Q: What does DFT (PBEsol) give for the point defect N_i^{×} in ordered Zr0.5Ti0.5Si in No. 31 (simulation box of 32 atoms)?
A: The largest atomic shift in the host crystal is 0.152 Å.